First-principles data

Formula	Space group	Theory	Result
Hg7CdZn24S32	Cm	r²SCANh	computed fundamental gap including spin–orbit effects 2.46 eV; theoretical density 5.09 g/cc; energy above the convex hull of competing phases 14 meV per atom
Sr7CaTi12O32	Cm	HSE06	computed fundamental gap including spin–orbit effects 4.54 eV; theoretical density 4.24 g/cc; energy above the convex hull of competing phases 28 meV per atom
Zn8Ge4Si4BiP15	P1	r²SCANh	computed fundamental gap including spin–orbit effects 1.39 eV; theoretical density 4.16 g/cc; energy above the convex hull of competing phases 41 meV per atom
La8Sc7SbO24	P-1	HSE06	computed fundamental gap including spin–orbit effects 3.16 eV; theoretical density 5.92 g/cc; energy above the convex hull of competing phases 59 meV per atom
Ca7GeTa12O38	R3	r²SCANh	computed fundamental gap including spin–orbit effects 4.10 eV; theoretical density 6.52 g/cc; energy above the convex hull of competing phases 141 meV per atom
Pb23CdO24	Amm2	HSE06+D3	computed fundamental gap including spin–orbit effects 1.78 eV; theoretical density 9.56 g/cc; energy above the convex hull of competing phases 21 meV per atom
ordered Ga1.875Al0.125TeSe4	I-4	HSEsol	computed fundamental gap including spin–orbit effects 2.21 eV; theoretical density 5.33 g/cc; energy above the convex hull of competing phases 1 meV per atom
NaCu15Mo8O32	C2	r²SCANh	computed fundamental gap including spin–orbit effects 2.16 eV; theoretical density 4.90 g/cc; energy above the convex hull of competing phases 56 meV per atom
ordered CuIn0.0625Ga0.9375TeS	P1	HSEsol	computed fundamental gap including spin–orbit effects 1.58 eV; theoretical density 5.50 g/cc; energy above the convex hull of competing phases 40 meV per atom
SrMg3Zn12Te16	I-4m2	HSEsol	computed fundamental gap including spin–orbit effects 1.92 eV; theoretical density 5.17 g/cc; energy above the convex hull of competing phases 59 meV per atom
Rb16Li7CuAl8H48	C2/m	r²SCANh	computed fundamental gap including spin–orbit effects 2.61 eV; theoretical density 2.50 g/cc; energy above the convex hull of competing phases 9 meV per atom
BaSr3Zr4O12	I4mm	HSE06	computed fundamental gap including spin–orbit effects 4.80 eV
LiAg3Cu4Al8Te16	I-4	HSEsol	computed fundamental gap including spin–orbit effects 2.02 eV; theoretical density 5.24 g/cc; energy above the convex hull of competing phases 6 meV per atom
Sr24V15O60(PO4)	R3m	HSE06	computed fundamental gap including spin–orbit effects 5.28 eV
Mg15PbB144N16	R3m	HSE06	computed fundamental gap including spin–orbit effects 2.01 eV
Ca7CdSn16O40	Fmm2	HSE06	computed fundamental gap including spin–orbit effects 2.99 eV; theoretical density 5.38 g/cc; energy above the convex hull of competing phases 79 meV per atom
GaAl7Ge8O28	P1	HSE06	computed fundamental gap including spin–orbit effects 5.47 eV; theoretical density 4.19 g/cc; energy above the convex hull of competing phases 13 meV per atom
Sr24ZrGe7O40	Imm2	r²SCANh	computed fundamental gap including spin–orbit effects 4.28 eV; theoretical density 5.17 g/cc; energy above the convex hull of competing phases 53 meV per atom
Zn24V15O60(AsO4)	Cm	HSE06	computed fundamental gap including spin–orbit effects 4.33 eV
Cu16ScAl15Se24S8	P1	B3LYP	computed fundamental gap including spin–orbit effects 2.67 eV; theoretical density 4.24 g/cc; energy above the convex hull of competing phases 11 meV per atom
Ag16Si7CS24	P1	r²SCANh	computed fundamental gap including spin–orbit effects 2.41 eV; theoretical density 4.42 g/cc; energy above the convex hull of competing phases 41 meV per atom
Ra8In8O19	Cm	HSE06	computed fundamental gap including spin–orbit effects 2.10 eV; theoretical density 7.99 g/cc; energy above the convex hull of competing phases 18 meV per atom
YBi7Cd16Sb8O48	R3	r²SCANh	computed fundamental gap including spin–orbit effects 3.14 eV; theoretical density 7.77 g/cc; energy above the convex hull of competing phases 30 meV per atom
V15Si8O52(AsO4)	R3	HSE06	computed fundamental gap including spin–orbit effects 3.90 eV
(NH4)8(TeBr5F)(TeBr6)3	P4mm	HSE06+D3	computed fundamental gap including spin–orbit effects 2.24 eV; theoretical density 3.54 g/cc; energy above the convex hull of competing phases 4 meV per atom
AcIn3Al8Sb12	P1	HSEsol	computed fundamental gap including spin–orbit effects 0.80 eV; theoretical density 5.07 g/cc; energy above the convex hull of competing phases 88 meV per atom
ordered ZnGa0.0625Al0.9375ON	Cm	r²SCANh	computed fundamental gap including spin–orbit effects 3.26 eV; theoretical density 4.72 g/cc; energy above the convex hull of competing phases 5 meV per atom
HgBe15Te8S8	C2	r²SCANh	computed fundamental gap including spin–orbit effects 2.84 eV; theoretical density 4.46 g/cc; energy above the convex hull of competing phases 115 meV per atom
Sr4Mg4HgCo3(PO4)8	P1	r²SCANh	computed fundamental gap including spin–orbit effects 3.45 eV; theoretical density 4.24 g/cc; energy above the convex hull of competing phases 30 meV per atom
ordered Sn0.9375Si0.0625O2	Fmmm	r²SCANh	computed fundamental gap including spin–orbit effects 2.84 eV; theoretical density 6.88 g/cc; energy above the convex hull of competing phases 36 meV per atom
Cs12Hg11CdSb12Se36	Cm	HSEsol	computed fundamental gap including spin–orbit effects 1.52 eV; theoretical density 5.97 g/cc; energy above the convex hull of competing phases 34 meV per atom
Tl8Ti8W7SeO40F8	C2	r²SCANh	computed fundamental gap including spin–orbit effects 3.79 eV; theoretical density 6.54 g/cc; energy above the convex hull of competing phases 41 meV per atom